compound  system  method  remark  vacancy hopping barrier through exchange with a neighbouring Hf atom [eV]
hafnium vacancy defect in the amorphous phase of Hf₄₁Si₁₁N₄₈  unweighted average over sites  RPBE on r²SCAN geometries  not checked against measurements; a learned potential made the glass; sites were chosen for an easy hop of the host's atom  1.65